Compound & Theory & Remark & E$_a$ along the proposed path (from separately adsorbed reactants) [eV] \\
\hline
surface reaction Zn(C$_2$H$_5$)$_2$(ads) + MoO$_2$Br$_2$(ads) → Zn(C$_2$H$_5$)$_2$Br(ads) + MoO$_2$Br(ads) on Mo(110) & optB88-vdW//rev-vdW-DF2 & the same calculation in rev-vdW-DF2 missed its lab check; no saddle, and the path may rise further; a reactant or product has no intact minimum & 0.84 \\
BH$_3$ + Cl → BH$_2$ + HCl reaction with all species adsorbed on Ru(0001) & RPBE//rev-vdW-DF2 & no saddle, and the path may rise further; the top lies below the separated reactants or products & 1.86 \\